A Zn atom (bonded to 4 O at 1.95 to 2.16 Å) in a-InGaZnO (In:Ga:Zn = 1:3:6) (quenched structure 5, no defects) was studied in HSE06 on r2SCAN geometries (remark: such values missed their lab check; a learned potential made the glass), where its quadrupole coupling C_Q of ⁶⁷Zn equals 23.1 MHz.
Oxygen-site nitrogen (N_O) in HfZrO4 (hafnium zirconium oxide) (space group No. 7) (O site, 1 Hf + 2 Zr neighbours at a mean 2.11 Å, net moment 0 μB at charge +3 and 1 μB at charge +2, metastable form at charge +2) was studied in r2SCAN (remark: it has rearranged away from the named sites; such energies were too low in their lab check), where its vertical emission energy if radiative (electron capture at charge +3) equals 0.24 eV.
Random substitution of tungsten by fluorine in W (space group No. 229) (c = 12.0/100 per lattice site) was studied in LDA on PBEsol geometries (remark: the lattice partly rebuilt itself on relaxing), where its density of states at the Fermi level equals 0.54 states/(eV atom).
Within a mean-field microkinetic model on optB88-vdW//rev-vdW-DF2 (worse than guessing on published processes), thermal ALD of rhodium films on the (100) surface of rhodium from successive pulses of (η5-C5H5)Rh(CO)2, O3 and H2 (doses: 10 Pa for 2 s then 100 Pa for 10 s then 100 Pa for 10 s, with 5 s purges) (remark: this model missed its lab check; the precursor already loosens a ligand as it lands; the model has no sink for the precursor's carbon, so any that stays limits growth; no sign that the precursor is stable; saturation is unsure, as dense layers rebuild the surface) is found to have a highest temperature of the ALD window (scanned from 50 to 400 °C) of 400 °C.
Scandium-site zirconium (Zr_Sc) in Sc-Al compound ScAl (space group No. 221) was studied in r2SCAN, where its Bader charge of Zr equals 0.73 e, its magnetic moment of Zr equals 0 μB, its relaxation volume equals -0.1 Å³, its shortest Zr-Al distance equals 2.93 Å and its shortest Zr-Sc distance equals 3.35 Å.
The hydrogen interstitial paired with arsenic-site tellurium (H_i–Te_As) in cubic AlAs (charge state 0, C_3v symmetry) was studied in r2SCAN, where its bond length H-Al (at the defect, 64-site cell, one k-point) equals 1.670 Å and its net spin moment equals 0 μB.
the aqueous-phase reaction of Si(OH)F2-OH with F⁻ that breaks the Si–O bond (explicit solvation by 3 further H2O, 1 mol dm⁻³ etchant, by an associative mechanism) was studied in ωB97M-V/C-PCM//B3LYP-D4 (remark: this method missed its lab check), where its Gibbs energy of the reactant complex relative to the separated reactants (25 °C) equals -3.5 kJ/mol, its Gibbs energy of the second intermediate relative to the separated reactants (adduct, 25 °C) equals 57.8 kJ/mol and its Gibbs energy of the product complex relative to the separated reactants (25 °C) equals 9.5 kJ/mol.
a bilayer of α-In2Se3-type Al2Te3 (fourfold side down) in AbBcA BaAcB stacking (site letters run upward through the stack, cations lowercase and anions uppercase) was studied in HSE06 on r2SCAN+rVV10 geometries (remark: not checked against measurements; rough, as the gap is nearly or fully closed), where its valence band maximum relative to the vacuum above (at 0.26 of the way from Γ to M) equals -6.035 eV, its share of the valence band maximum on layer 1 from the bottom equals 0.00 %, its share of the valence band maximum on layer 2 from the bottom equals 100 %, its conduction band minimum relative to the vacuum above (at 0.96 of the way from Γ to M) equals -5.954 eV, its share of the conduction band minimum on layer 1 from the bottom equals 98 % and its share of the conduction band minimum on layer 2 from the bottom equals 2 %.
Within HSE06 on r2SCAN geometries, heavily tellurium-doped AlN (P63mc, 6.25% of the nitrogen replaced, 3.0×10²¹ dopant atoms/cm³) (periodically repeated neutral dopants, lattice constants fixed at the undoped r2SCAN values, no SOC) (remark: not checked against measurements; the structure may be peculiar to so small a cell) is found to have a calculated mean energy of the second-lowest majority-spin impurity band in the gap (above the valence band edge) of 0.87 eV, a calculated bottom of the second-lowest majority-spin impurity band in the gap (above the valence band edge) of 0.15 eV, a calculated top of the second-lowest majority-spin impurity band in the gap (above the valence band edge) of 1.40 eV, a filling of the second-lowest majority-spin impurity band in the gap of 100 %, a share on Te of the second-lowest majority-spin impurity band in the gap of 48 % and a share on Te's neighbors of the second-lowest majority-spin impurity band in the gap of 10 %.
Within r2SCAN, Bi migration by the vacancy mechanism in Nb2N (space group P-31m) (on Nb's site, paired with a vacancy of Nb) (remark: this method missed its lab check) is found to have an activation energy of diffusion at a fixed vacancy concentration of 2.53 eV.
Titanium-site gallium paired with titanium-site aluminum (Ga_Ti–Al_Ti) in rutile (TiO2) (charge -2, atom: Al with 6 O at 1.89 to 1.95 Å, part of the defect) was studied in PBEsol ΔSCF on r2SCAN geometries (remark: such values missed their lab check, which had only other elements), where its core-level Al 2p binding-energy shift (relative to Al on Ti's site at charge -1) equals -0.04 eV.
Within rev-vdW-DF2, an ordered monolayer of the thiol C6HF5S (R-SH → RS* + H*, R = pentafluorophenyl, H* on a surface anion) on pristine (001) facet of monoclinic-phase HfO2 (molecular coverage 1.9 nm⁻², 1 per periodic cell) (remark: this kind of calculation missed its lab check; the reference surface relaxed to a lower form) is found to have a monolayer thickness (from the uncoated surface's top atom to the molecules', not counting H) of 4.6 Å.
the surface step PtF* + H* → Pt* + HF* on a Pt(111) surface was studied in rev-vdW-DF2 (remark: this method missed its lab check; the saddle is only one stage's, and another may be higher; DFT didn't follow the whole path), where its activation barrier from the separately adsorbed reactants equals 0.51 eV.
Within LAK on r2SCAN geometries, an O atom (bonded to 1 In and 3 Zn; 3.74 Å from the defect) at interstitial H (charge +1; as a hydroxyl; nearest metals Zn at 2.2 Å, Zn at 2.4 Å, Zn at 2.5 Å, Zn at 2.6 Å and Zn at 3.0 Å) in a-In-Zn-O (cation ratio In:Zn = 1:5) (remark: such values missed their lab check; a learned potential made the glass; includes a lasting rearrangement of the glass) is found to have a quadrupole coupling C_Q of ¹⁷O of -0.94 MHz.
A B atom (bonded to 3 F, and to O of the surface) of intact adsorbed BF3 on hydroxylated monoclinic ZrO2(-111), with 4.5 bridging OH per nm² (coverage 0.75 per nm²) was studied in PBEsol ΔSCF on r2SCAN+rVV10 geometries (remark: not checked against measurements; a bond of the surface opens), where its core-level B 1s binding-energy shift (relative to B bonded to 3 F in gaseous BF3) equals -3.78 eV.
Within r2SCAN+rVV10, a C atom (in C3H9Si; bonded to 3 H and Si; one of 2 alike) of reacted SiMe3(OMe) (split into C3H9Si (on Si and Ti) and CH3O (on Ti)) on bare C54-TiSi2(001) (coverage 0.64 per nm²) (remark: the thin slab distorts; the surface is metastable, as it has a lower form; other products may be lower) is found to have a shortest bond length C-H of 1.09 Å, a longest bond length C-H of 1.10 Å, a bond length C-Si of 1.89 Å and a height above the adsorbate-free surface's top heavy atom of 3.2 Å.